First-principles data

K2HgO2 (space group I4/mmm); LDA (remark: doubtful: it includes the strain energy of another functional's geometry); formation enthalpy: -1.29 eV/atom
CGa2O (space group P3m1); SevenNet-l3i5 (machine-learned potential); formation enthalpy: -0.49 eV/atom
O3RuV (space group R3c); revPBE (remark: doubtful: it includes the strain energy of another functional's geometry); formation enthalpy: -1.51 eV/atom
Li4Fe4PAs3 (space group Amm2); PBE; formation enthalpy: -0.43 eV/atom
Cd4MgPdPtZn (space group Fmm2); PBEsol (remark: doubtful: it includes the strain energy of another functional's geometry); formation enthalpy: -0.22 eV/atom
Br2ClH8ILi4O4 (space group Pm); MACE-MPA-0 (machine-learned potential); formation enthalpy: -1.40 eV/atom
FeCoO4 (space group P2/m), sheet, 1 layer; PBE+D3(BJ); formation enthalpy: -0.94 eV/atom
CsI6RbSn (space group F-43m); PET-MAD-S 1.6 (machine-learned potential); formation enthalpy: -1.21 eV/atom
MoS4Ta (space group Pm); PBE+D3(BJ); formation enthalpy: -1.08 eV/atom
As4Ga5P (space group R3m); PET-OMAD-S+D3(BJ) (machine-learned potential); formation enthalpy: -0.28 eV/atom
Mo4S4SeTe3 (space group P3m1); PET-OMat-S+D3(BJ) (machine-learned potential); formation enthalpy: -0.64 eV/atom
Hf4AgZnAl6 (space group C2/m); PBE (remark: doubtful: it includes the strain energy of another functional's geometry); formation enthalpy: -0.39 eV/atom